1. Ge in Si(001) under −1.5% strain exposed to As at Δμ_As = −0.13 eV: LDA E_surf 0.501 J m⁻², chemical potential at which the surface clears -0.950 eV, mean surface stress ⟨f⟩ 1.88 N/m, distance in Δμ to the closest phase boundary 0.82 eV, energy of the segregated relative to the unsegregated state -0.00457 eV
2. carbon in the (001) face of silicon with the bismuth chemical potential set to Δμ = −0.89 eV: r²SCAN E_surf 1.40 J m⁻², mean surface stress ⟨f⟩ 0.0767 N/m, distance in Δμ to the closest phase boundary 0.095 eV, energy of the segregated relative to the unsegregated state -0.395 eV